DFT results

crystal  space group  theory  result
cubic CaBa2SeO6  Fm-3m, #225  PET-OMAD-S (machine-learned potential)  vL (polycrystal) 5.983 km s⁻¹; S-wave velocity of the polycrystalline material 3.469 km s⁻¹; Debye temperature derived from elastic moduli 479.9 K
rhombohedral ordered Sn0.25Si0.75  R3m, #160  PET-OMAD-S (machine-learned potential)  atomic volume 23.3 Å3/atom